## MoW2Se6, isolated sheet
GGA-PBEsol results
directionally averaged hole effective mass (harmonic mean): 0.505 m0

## orthorhombic AlGaInN3 (#44)
GGA-PBE results
directionally averaged hole effective mass (harmonic mean): 0.567 m0

## hexagonal Cs4PCl (#187)
GGA-PBEsol results
remark: doubtful
directionally averaged hole effective mass (harmonic mean): 2.073 m0

## Cs2CdSeSO6 (R3m), at 3 GPa
LAK results
remark: doubtful
directionally averaged hole effective mass (harmonic mean): 2.671 m0